First-principles data

PBEsol predicts that O6 Si2 Ti1 (C222) (under 3 GPa) has a volume per atom of 15.3 A^3/atom. r2SCAN predicts that C3 Ge3 Si4 Sn2 (Cm) (biaxial ε_∥ = -1.2%, (010) plane) has a length of lattice vector a of 18.87 Å, a b-axis length of 3.595 Å, a c of 5.948 Å, a crystal density of 4.970 g cm⁻³, an average nearest-neighbor distance of 2.077 Å and a minimum first-shell coordination distance d_min of C of 1.884 Å. PBE predicts that a sheet of In2 S1 Se1 has a formation energy of -0.53 eV/atom. r2SCAN+rVV10 gives Mn2 S1 Te1 (Pm) (under uniaxial strain of +0.75% in the [100] direction) a m_e* of 1.42 m0.